Simulation summary

the reaction Mo((CH3)3CN)(N(CH3)2)* → Mo(N(CH3)2)* + (CH3)3CN* on Mo(110) / harmonic transition-state theory on r²SCAN+rVV10//rev-vdW-DF2 (remark: the same calculation in rev-vdW-DF2 missed its lab check on barriers; no saddle was found on the path) / log10 of the forward rate constant in s⁻¹ at 200 °C 10.7 / log10 of the forward rate constant in s⁻¹ at 300 °C 11.3 / log10 of the forward rate constant in s⁻¹ at 400 °C 11.7 / log10 of the backward rate constant in site⁻¹ s⁻¹ at 300 °C and unit coverages 10.6
InGaZnO₄ (#10), Zn_In, Ga and Zn ordered in rows, charge -1, on the In site with 6 O at 2.15 to 2.21 Å, atom: O with 1 Ga at 1.91 Å, 2 In at 2.18 to 2.20 Å and 1 Zn at 2.22 Å, 2.2 Å from the defect / HSE06 ΔSCF on r²SCAN geometries (remark: such values missed their lab check) / oxygen 1s core-electron binding energy minus its value at the same site in the defect-free lattice -0.61 eV / O 1s core-level binding energy shift relative to the average over O sites in the perfect crystal -0.71 eV
Si (Fd-3m), interstitial N at the perfect 60° dislocation, Burgers vector 1/2⟨110⟩, line along ⟨110⟩, glide plane (111), core structure: glide set, with a 5/7 ring and its core atoms paired along the line, one defect per 15.4 Å of line / HSE06 on r²SCAN geometries (remark: not checked against measurements) / stable q (core site, EF − EV = Eg/2) 0.00 e / equilibrium charge state q in the bulk for EF = E_VBM + Eg/2 0.00 e / Fermi level above the bulk VBM at which the defect at the core changes between charge states +1 and 0 0.40 eV / Fermi level above the bulk VBM at which the defect in the bulk changes between charge states +1 and 0 0.52 eV / Fermi level above the bulk VBM at which the defect in the bulk changes between charge states 0 and -1 0.87 eV
dissociation of HfCl₂* into HfCl* and Cl* on the Si-terminated HfSi(210) surface (lattice parameters b < c < a) / rev-vdW-DF2 / length of the breaking Hf-Cl bond in the transition state 3.23 Å / modulus of the imaginary harmonic frequency of the transition structure on a rigid slab 74 cm-1 / total net Bader charge of the adsorbed species in the TS geometry -0.15 e / ZPE correction to the forward barrier -0.02 eV
unsaturated bond on a Ga atom bonded to three As atoms, close to the interface of HfO₂ on GaAs(110), 0.9 Å into the GaAs from interface 1, the upper (110) face of GaAs against HfO2, Fermi level at the VBM of GaAs, against H2 molecules / HSE06 hybrid DFT (remark: one site in one model; not checked against measurements) / defect formation energy at charge +1, measured from the H-passivated configuration of the site -0.20 eV / defect formation energy at charge 0, measured from the H-passivated configuration of the site 0.83 eV / defect formation energy at charge -1, measured from the H-passivated configuration of the site 1.91 eV
bare anatase TiO2(101), ordered monolayer of the thiol C10H5F17S (R-SH → RS* + H*, R = 1H,1H,2H,2H-perfluorodecyl, H* on a surface anion), 2.58 molecules per nm², 1 per cell / optB88-vdW on rev-vdW-DF2 geometries (remark: this kind of calculation missed its lab check; such changes were mostly too negative; protons moved, so the layer isn't quite the equation's product) / surface-dipole contribution to the work function change on coating (vacuum-level step, no band bending) -0.64 eV
isolated system of one neutral argon atom and one neutral arsenic atom, lowest-energy state found, with respect to the isolated atoms / scalar-relativistic Hartree-Fock (remark: not checked against measurements) / interaction potential at an internuclear distance of 3 Å 0.380 eV / interaction potential at an internuclear distance of 3.25 Å 0.188 eV / interaction potential at an internuclear distance of 3.5 Å 0.092 eV
clean Cu(111), RuO4 adsorbed on a full inhibitor layer of butanoic acid (bound by nPrCOOH → C4H7O2* + ½ H2; 6.1 per nm²), less one molecule per cell,, surface cell area 1.48 nm², p = 10 Pa / transition-state theory on optB88-vdW//r²SCAN+rVV10 (remark: not checked against measurements; it binds more strongly between the inhibitors; the adsorbed precursor is ionized, so this holds only at about one per cell; with estimated vibrations) / log10 θ_mol,eq (fractional, non-reactive) at 250 °C -4.0
P42/nmc tetragonal Hf₀.₅Zr₀.₅O₂ containing 3.12% tellurium on the metal sites, 0 GPa, Zr₁₆Hf₁₅TeO₆₄ quasirandom supercell, single configuration / DFT-LDA (remark: the same calculation in r2SCAN+rVV10 missed its lab check) / energy difference from the polar Pca2_1 phase, E − E(Pca2_1) 45.4 meV per formula unit
(101) surface of α-cristobalite SiO₂ with a single-silanol density of 4.9 nm⁻², etch step (*O)2SiF2 + H2O(g) + H2O(g) → (*O)SiF2(OH) + *OH + H2O(g) (H2O breaking the Si-O back bond, with a second H2O as the proton's relay; once the site has reacted with 1 HF), 1.63 nm² surface cell / rev-vdW-DF2//r²SCAN+rVV10 (remark: r2SCAN+rVV10 missed its lab check on barriers; a higher saddle may lie on the way; the saddle covers only a later part of the step; the saddle covers only part of the step) / activation energy Ea with respect to the adsorbed reactant state 0.89 eV / ETS (relative to separated reactants) -0.44 eV / reverse barrier from the adsorbed products 0.29 eV / overall activation energy (maximum energy rise from any state to any later state, desorption included) 1.18 eV
the aqueous conversion of [TiCl(OH)3(H2O)2] (distorted octahedral, singlet) to [TiCl(OH)3] (tetrahedral, singlet), balanced by liquid water / PBE0-D3(BJ)/SMD//B3LYP-D4 with no outer waters (remark: not checked against measurements) / Gibbs energy change under standard-state conditions at 25 °C -8.8 kJ mol⁻¹
Si3N4 on the polar faces of Al0.25Ga0.75N, N atom (bonded to 3 Si at 1.68 to 1.82 Å; 2.8 Å from the defect's centre; 5.1 Å into the amorphous Si3N4 from the interface at the metal face (0001) of Al0.25Ga0.75N) at an N dangling bond (backed by two Si) (charge -1; 3.2 Å into the amorphous Si3N4 from the interface at the metal face (0001) of Al0.25Ga0.75N) in a stack / HSE06 hybrid DFT (remark: one small model of the interface; the defect has rebonded away from its first site) / N IAO charge (ground state) -1.10 e
clean RuAl(110) slab, Br atom (bonded to H, and to Ru of the surface) of intact adsorbed HBr, at a coverage of 1.00/nm² / RPBE ΔSCF on r²SCAN+rVV10 geometries (remark: not checked against measurements; at best metastable, as a reacted form is lower) / Br 3d5/2 binding energy plus the adsorbate-free surface's work function minus the 3d5/2 binding energy of Br bonded to H in gaseous HBr -2.07 eV
elementary step MoO(NH₃)Cl₄* → MoO(NH₂)Cl₄* + H* on β-Mo₂N(001) (Mo/N termination) / harmonic transition-state theory on rev-vdW-DF2 (remark: this method missed its lab check on barriers; a much lower path may exist) / log10 of the forward rate constant in s⁻¹ at 200 °C -9.1 / log10 of the forward rate constant in s⁻¹ at 300 °C -5.6 / log10 of the forward rate constant in s⁻¹ at 400 °C -3.1 / log10 of the backward rate constant in site⁻¹ s⁻¹ at 300 °C and unit coverages -5.5
SiCl₂I₂* → SiCl₂I* + I* on the Si-terminated NiSi₂(111) surface / rev-vdW-DF2 (remark: this method missed its lab check) / transition-state energy relative to the adsorbed reactant 0.35 eV / apparent activation energy relative to the gas-phase reactant -0.25 eV
one F atom on free-standing monolayer h-BN with a four-atom hole (one N and its three neighbours) whose 6 rim atoms are replaced by O, translocation transition state / HSE06-D3(BJ) on r²SCAN+rVV10 geometries / magnetic moment from the integrated net spin density 1 μB / computed band gap at Γ for a periodic sheet of 68 atoms 2.15 eV
elementary step IrO₂* + * → IrO* + O* on Ir(211) / optB88-vdW//rev-vdW-DF2 (remark: this method puts whole depositions too far uphill) / reaction energy for separately adsorbed reactants and products -0.90 eV
zeta-Nb₂O₅, Tiᵢ / HSE06 hybrid DFT (remark: this charge state isn't settled) / nearest-neighbour Ti–O distance, charge state +4 1.83 Å / nearest-neighbour Ti–O distance, charge state +3 1.92 Å / nearest-neighbour Ti–O distance, charge state +2 1.91 Å
(Ca, Hf) co-doped layered hexagonal Al₀.₆₇Sc₀.₃₃N with 2.08% Ca and 2.08% Hf on the cation sites, layers held flat, 0 GPa, Al₃₀Sc₁₆HfCaN₄₈ quasirandom supercell, single configuration / HSE06 on r²SCAN+rVV10 geometries (remark: not checked against measurements) / relative energy (wurtzite phase = 0) 68.5 meV per formula unit
GaN:Sc (16.7 cat%), layered hexagonal structure with the layers fixed flat, 0 GPa, Ga₄₀Sc₈N₄₈ quasirandom supercell, single configuration / r²SCAN+rVV10 / unit-cell parameter a 3.377 Å / lattice constant c 4.607 Å
gaseous MoCp2(NH2)⁺, singlet, cation of: amidobis(cyclopentadienyl)molybdenum / ωB97X-D3(BJ) / Hirshfeld partial charge on molybdenum 0.55 e / Hirshfeld fragment charge of each Cp 0.23 e / Hirshfeld charge of the amido ligand -0.02 e
hydrogenated amorphous silicon nitride (a-SiN:H, 20 at.% H, Si₄₄N₆₂H₂₆ supercell), one N2 molecule, one supercell's bottleneck, ring window of 6 Si + 6 N atoms, centered 1.52 Å from the nearest atom of the guest-free host, minimum contact distance d(N–H) = 2.03 Å / PBE0-D3(BJ) on r²SCAN+rVV10 geometries (remark: not checked against measurements; the glass is a bond-switching model; for the intact gas, which may also react with the glass) / Ea for permeation (highest transition state on the easiest route through the glass vs. the free gas) 3.24 eV / migration energy Em (deepest site to the peak of the lowest-barrier path across the glass) 2.96 eV
AlClI₂* → AlI₂* + Cl* on Al/Sc-terminated Al₃Sc(111) / rev-vdW-DF2 (remark: this method puts whole depositions too far uphill) / reaction energy for separately adsorbed reactants and products 0.00 eV
polar orthorhombic (Pca21) Hf0.5Zr0.5O2 with N on 9.38% of the anion sites and compensating vacancies on 4.69% of the O sites, stress-free, one quasi-random Hf16Zr16O55N6 cell / HSE06 hybrid DFT (remark: the polar phase is strongly distorted; a more distorted form of the stress-free polar phase is lower) / mean static dielectric constant at fixed strain 24.3 / static dielectric constant along the long a axis at fixed strain 21.6 / low-frequency dielectric constant along [010], clamped cell 24.8 / static k value along the polar c axis at fixed strain 26.6
F-terminated rutile SnO₂(110) (terminal F: 4.7 nm⁻², bridging F: 4.7 nm⁻²), surface F atom (bonded to Sn; level with the surface's top heavy atom; one of 6 alike) / PBEsol ΔSCF on r²SCAN+rVV10 geometries (remark: its lab check passed, but had no case like this) / F 1s core-electron binding energy (CEBE) relative to vacuum after calibration to a single measured line 690.89 eV
a free-standing (100) film of 5 cation layers cut from θ (C2/m) Al2O3, indexed on a 11.8 × 2.9 × 5.6 Å cell, bare / r²SCAN+rVV10 (remark: the same calculation in HSE06 missed its lab check; the k-mesh can miss a band edge) / IP (bulk VBM, higher-vacuum-level side) 9.66 eV / ionization energy (IE) from the bulk VBM to the lower of the two faces' vacuum levels 7.04 eV
layered hexagonal (held flat) Al0.75Sc0.25N with Ga on 8.33% of the cation sites, stress-free, one quasi-random Al32Sc12Ga4N48 cell / r²SCAN+rVV10 / crystal volume per cation-sublattice site 21.39 Å³ / lattice constant ratio (c/a) 1.260
overlayer of SiCl species on the NiSi(010) slab terminated by both Ni and Si atoms (bulk axes b < a < c), surface cell area 1.16 nm² / r²SCAN+rVV10//rev-vdW-DF2 (remark: not checked against measurements; the surface itself rearranges) / mean formation energy per adsorbate at 10.4 per nm², referenced to SiH₄(g), HCl(g) and H₂(g) -1.34 eV
gaseous TeI3, name: tellurium triiodide / ωB97X-D3(BJ) / min. Te-I distance (centre to ligand) 2.629 Å / longest center-to-ligand Te–I distance 2.761 Å / min ∠I-Te-I 95 ° / largest iodine–tellurium–iodine bond angle 143 °
charge-compensated La-doped tetragonal Hf₀.₅Zr₀.₅O₂ (P42/nmc) with La on 6.25% of cation sites and vacancies on 1.56% of O sites, on a (111) polar-phase template at +3% epitaxial strain, in its own energetically favored orientation, one Hf₁₅Zr₁₅La₂O₆₃ quasirandom configuration / DFT-LDA (remark: the same calculation in r2SCAN+rVV10 missed its lab check; the tetragonal cell is distorted, and is tetragonal only on average) / mean static dielectric constant at fixed strain 32.6 / out-of-plane static permittivity at fixed strain, fourfold axis about 55° from the film normal 31.7 / smallest principal component of the clamped static dielectric tensor 24.4 / intermediate principal static dielectric constant (strain-clamped) 33.4 / maximum principal static dielectric constant, strain-clamped 39.9
bare Ru(0001) vs. methylated amorphous SiO₂ standing in for SiOCH, σ(Si-CH₃) = 2.8 nm⁻², σ(OH) = 1.4 nm⁻², initial uptake of bis(cyclopentadienyl)ruthenium after the inhibitor aniline (100 Pa; a layer with a one-molecule gap in each cell wherever it stays), precursor supplied at 10 Pa / transition-state theory on optB88-vdW//r²SCAN+rVV10 (no better than guessing on published processes) (remark: r2SCAN+rVV10 missed its lab check on sticking probabilities; first steps on ideal surfaces, not a film's selectivity; one patch of a glass that a learned potential made; the slab may have a lower form; this approach missed its lab check on selectivity; uptake on Ru(0001) may be too high; uptake on SiOCH is rough) / log10 of the uptake rate ratio of Ru(0001) to SiOCH at 150 °C 19.1 / log10 of the uptake rate ratio of Ru(0001) to SiOCH at 250 °C 15.3 / log10 of the uptake rate ratio of Ru(0001) to SiOCH at 350 °C 12.9
O-covered Al(111) at a coverage of 3.6 O atoms/nm², starting from the clean surface, reaction O(g) → O(surface), 0.83 nm² surface cell / r²SCAN+rVV10 (remark: this method missed its lab check) / mean energy of reaction for building up this coverage from zero -7.62 eV